Computed values

LDA+U predicts that VNb₂WO₈ (space group Pm) has a magnetic moment per atom of 0.15 μB per atom.
DFT (PBE) predicts that NiCo₅Fe₆ (space group Pmmm) has a magnetic moment per atom of 2.14 μB per atom.
DFT (r2SCAN) predicts that Mn₅BaO₇ (space group P6₃mc) has a magnetic moment per atom of 1.77 μB per atom.
DFT (r2SCAN) gives CoLiSi₂O₆ (space group Cc) a magnetic moment per atom of 0.40 μB per atom.
DFT (r2SCAN) predicts that Ni₄Pt₃ (space group Cm) (spins ferromagnetic) has a magnetic moment per atom of 0.63 μB per atom.
LAK predicts that Ni₃PdCo₃ (space group R3) has a magnetic moment per atom of 1.17 μB per atom.
DFT (r2SCAN) predicts that CoMn₃Mg₃O₈ (space group C2/m) has a magnetic moment per atom of 0.29 μB per atom.
DFT (PBE) gives double perovskite OsLiBa₂O₆ (+1.5% biaxial strain in the (111) plane, other dimensions held) a magnetic moment per atom of 0.06 μB per atom.
DFT (r2SCAN) gives NaCrO2 (space group C2/m) (+3.38% shear strain between [010] and [001]) a magnetic moment per atom of 0.00 μB per atom.
revPBE predicts that FeW (space group Cmmm) has a magnetic moment per atom of 0.00 μB per atom.
DFT (PBE) gives Ca2Ni3O5 (space group Immm) a magnetic moment per atom of 0.33 μB per atom.
DFT (r2SCAN) gives Ni₃Co₃FeMn (space group R-3m) a magnetic moment per atom of 1.66 μB per atom.